| formula | symmetry | method | remark | energy of formation [eV per atom] |
|---|---|---|---|---|
| YGaSn | P6̄2m | PBE | - | -0.53 |
| CsSrCl₃ (cesium strontium chloride) | P1 | LDA | doubtful: it includes the strain energy of another functional's geometry | -2.44 |